Simulation summary

At the r2SCAN level, the (001) surface of Mg8Rh2Au (C2/m) (18.5 Å film) shows a workfunction of 3.6 eV.

According to Stillinger-Weber (force field), ordered Cd₀.₂₅Zn₀.₆₂₅Hg₀.₁₂₅S₀.₂₅Te₀.₇₅ (Amm2) has a bulk modulus B0 of 58 GPa.

At the HSE06 level, a Hg₄PbSe₅(100) slab (Imm2) (4.4 Å film) shows a valence band maximum below the vacuum level of 6.0 eV.

According to r2SCAN, the Fe_Cr defect in Cr₄KO₈ (I4/m) (12.5% Fe) has a density of states within about 0.4 eV of the Fermi energy of 0.310 states/eV per atom and a spin polarisation of the electronic states near the Fermi level of 80.86 %.

At the vdW-DF level, a ZnCu₄La₅(101) slab (P4/mmm) (3.5 Å film) (remark: doubtful: it includes the strain energy of another functional's geometry) shows a surface formation energy of 1.3 J m-2.

According to r2SCAN, the V_N[0] defect (site 4 of 6) in W₂TaN₃ (P3m1) (48-atom cell) has a mean outward NN displacement Δr around the defect of 0.209 Å and a maximum host-atom displacement of 0.853 Å.

According to PET-MAD-S 1.6 (machine-learned potential), the Sc_Ag[0] defect in ZnAgAu₂Sc₂Mg₂ (P4̄m2) (32-atom cell, from the pure elements) has a defect formation enthalpy ΔHf of 0.8 eV.

At the r²SCAN+D3(BJ)-ATM level, the (001) surface of SrPO3F (P21/c) (10.3 Å film) shows a surface formation energy of 0.5 J m-2.

According to optB88-vdW, a La₃N₂S(112̄0) slab (P3̄m1) (9.5 Å film) has a workfunction of 2.4 eV.

At the r²SCAN+SOC level, a ZnCuSrGe₂(100) slab (P4/nmm) (8.6 Å film) shows a surface formation energy of 0.9 J m-2.

According to r2SCAN, the Al_Ti defect (3-fold site) in MoTi₂C₂Si (P6₃mc) (1 in 16) has a density of states within about 0.4 eV of the Fermi energy of 0.321 states/eV per atom.

At the HSE06 level, a neutral Te-on-Zn antisite (next to 2 S and 2 Se) in Zn4SSe2Te (Amm2) (32-atom cell) shows a computed width of the largest electronic gap close to EF of 0.831 eV, a computed HOMO-LUMO gap of 0.831 eV, a total spin moment ms of the cell of 2 μ_B and a maximum spin magnetic moment on a single atom of 0.691 μ_B.